1. SrMn3(AsO4)3 [Imma]: DFT-HSE06 calculated bandgap 1.7 eV
2. IrF$_{4}$ [Fdd2]: DFT-HSE06 calculated bandgap 1.8 eV
3. K$_{2}$Fe$_{2}$O(C$_{2}$O$_{4}$)$_{2}$Cl$_{2}$·4H$_{2}$O [Fdd2]: r²SCAN+U+rVV10 calculated bandgap 2.8 eV
4. BiZrCl2 [P-1]: DFT-HSE06 calculated bandgap 0.8 eV
5. Ga$_{2}$Na$_{2}$O$_{2}$SeS [Pm]: DFT-r2SCAN calculated bandgap 2.9 eV
6. Cs3TiCl7 [P4/mbm]: DFT-HSE06 calculated bandgap 3.1 eV
7. Mn$_{2}$Li$_{3}$Cl$_{7}$ [Cmc2$_{1}$]: DFT-HSE06 calculated bandgap 5.5 eV
8. Li$_{6}$Be$_{3}$B$_{4}$O$_{12}$ [P-1]: DFT-r2SCAN calculated bandgap 6.3 eV
9. LaAs3O9 [C2221]: DFT-HSE06 calculated bandgap 5.2 eV
10. C$_{17}$H$_{14}$O$_{7}$ [P-1]: r²SCAN+rVV10 calculated bandgap 2.1 eV
11. Fe$_{2}$MgBa$_{2}$B$_{2}$P$_{4}$O$_{18}$ [P-1]: DFT-HSE06 calculated bandgap 4.3 eV
12. GaNaP$_{2}$Se$_{6}$ [P-31c]: DFT-HSE06 calculated bandgap 2.0 eV
13. BaCaSe2 [R3m]: DFT-HSE06 calculated bandgap 2.8 eV
14. Ni$_{2}$O$_{5}$P [I4$_{1}$/amd]: DFT-HSE06 calculated bandgap 0.0 eV
15. V$_{3}$Cu$_{2}$Ca$_{3}$O$_{12}$ [I4$_{1}$/acd]: r²SCAN+U calculated bandgap 0.0 eV
16. AlSbTe3 [P21/m]: DFT-HSE06 calculated bandgap 0.3 eV
17. TlCeS$_{2}$O$_{8}$ [R-3m]: DFT-HSE06 calculated bandgap 4.8 eV
18. Pd$_{2}$Co$_{2}$Zr$_{2}$HfAs$_{4}$ [Pm]: DFT-HSE06 calculated bandgap 0.0 eV
19. Li2MnSiO4 [Pc]: DFT-HSE06 calculated bandgap 4.8 eV
20. Au6ZnSn [C2/m]: DFT-HSE06 calculated bandgap 0.0 eV
21. Ba4RhI2Cl [P2/m]: r²SCAN+rVV10 calculated bandgap 0.0 eV
22. Zr$_{2}$LiNa$_{3}$S$_{6}$ [C2/m]: DFT-HSE06 calculated bandgap 2.5 eV
23. NaCl-type ScSb: DFT-HSE06 calculated bandgap 0.0 eV
24. FeMnBi$_{2}$O$_{6}$ [P1]: DFT-HSE06 calculated bandgap 2.7 eV